Calculated properties

Crystal, Symmetry, Method, Volume [Å³ per atom]
Li2Ba2ZrSe3S2, C2/m, DFT-r2SCAN, 25.4